Crystal & Space group & System & Functional & Remark & Result \\
\hline
AlB2 (aluminum boride) & No. 191 & +1% uniaxial strain along [0001] & rSCAN & - & density of states within about 0.2 eV of the Fermi energy 0.118 states/eV per atom \\
YSc2InN4 & Cmmm & -0.5% biaxial strain in the (001) plane & sX-LDA & - & calculated direct gap E_g,dir 1.545 eV; E(ε) − E(0) 0.994 meV atom⁻¹; average in-plane normal stress (+ tensile, − compressive) -2.313 GPa \\
SrCuCl4 (strontium copper chloride) & No. 140 & - & SevenNet-l3i5 (machine-learned potential) & not the ground state & formation energy -1.49 eV atom⁻¹ \\
NaLiAu2F8 & C2/m & +1.2% biaxial strain in the (001) plane & PBEsol & - & calculated energy band gap 2.20 eV \\
Cs2RbI3 & P-3m1 & - & r²SCAN & - & harmonic average of the effective mass of holes over crystal directions 1.311 m_0 \\
CaPtO3 & Cmcm & - & PET-OMAD-S (machine-learned potential) & without LO-TO splitting & highest-frequency Γ mode without LO–TO splitting 648 cm-1 \\
white tin (Sn) & - & +1.5% uniaxial strain along [110] & GFN1-xTB (tight binding) & - & E(ε) − E(0) 1.230 meV atom⁻¹; axial stress under uniaxial loading (tensile positive) 1.134 GPa \\
BNaO2 & No. 122 & - & SCAN+rVV10 & - & average electron effective mass 0.55 m_0 \\
ZnSnO3 (zinc tin oxide) & No. 62 & - & MACE-MPA-0 (machine-learned potential) & - & cell volume per atom 11.5 Å³/atom \\
Mg2Al2S2Se3 & P-3m1 & -4.5% uniaxial strain along [1-100], other dimensions held & rVV10 & - & E(ε) − E(0) 15.04 meV atom⁻¹; axial stress under uniaxial loading (tensile positive) -4.802 GPa \\
Si2Ge3C & Imm2 & - & r²SCAN & - & density of states within about 0.2 eV of the Fermi energy 0.025 states/eV per atom \\
YZr2N3 & P-3m1 & - & SCAN+rVV10 & - & cell volume per atom 12.7 Å³/atom \\
SiGe7 & P-4m2 & -1% uniaxial strain along [110] & PET-OMAD-S (machine-learned potential) & without LO-TO splitting & highest-frequency Γ mode without LO–TO splitting 383 cm-1 \\
Mg2CdO3 & P-3m1 & -1.6% biaxial strain in the (10-10) plane & r²SCAN & - & softest optical mode frequency at q = 0 (negative if unstable) 139.5 cm-1; Tr(κ_L)/3 at 300 K 12.11 W m-1 K-1; κ_lat ⊥ c at 300 K 13.41 W m-1 K-1; mean κ_lat of the monoisotopic crystal at T = 300 K 12.55 W m-1 K-1 \\
NbNi3Al4 intermetallic & No. 6 & - & HSE06 & - & density of states within about 0.2 eV of the Fermi energy 0.417 states/eV per atom \\
Ba3Hf2O7 (barium hafnium oxide) & No. 139 & +1.5% biaxial strain in the (100) plane, other dimensions held & GW (G0W0 from r2SCAN) & - & calculated energy band gap 5.02 eV \\